compound  space group  method  result
Sr2RhIrAl4  No. 38  r²SCAN  stiffness coefficient c44 22.8 GPa; stiffness coefficient c55 29.5 GPa; stiffness coefficient c66 63.6 GPa
Ba2GdCl7  No. 14  r²SCAN+rVV10  stiffness coefficient c44 18.4 GPa; stiffness coefficient c55 16.7 GPa; stiffness coefficient c66 16.4 GPa; stiffness coefficient c15 0.3 GPa; stiffness coefficient c25 -0.5 GPa; stiffness coefficient c35 1.2 GPa